Calculated properties

Within vdW-DF-cx, germanium-III is found to have a shear modulus (Hill average) of 48.73 GPa, a Young's modulus (Hill average) of 116.1 GPa, a Poisson's ratio (Hill average) of 0.192, a Vickers hardness (empirical estimate) of 7.359 GPa and a longitudinal speed of sound in a polycrystal of 4.764 km/s. Measurements on Ge (Fd-3m) find a shear modulus of 56.46 GPa, a microindentation hardness of 800 kgf/mm² (single crystal) and a longitudinal speed of sound of 5400 m/s (low frequency). Measurements on Ge (diamond, Fd-3m) find a Young's modulus of 137.1 GPa (single crystal, in the (111) plane) and a Poisson's ratio of 0.26 (300 K).
ScInAl$_{2}$N$_{4}$ (Pm, No. 6) (+1% biaxial strain in the (100) plane) was studied in SevenNet-l3i5+D3(BJ) (machine-learned potential), where its volume equals 12.5 Å³/atom.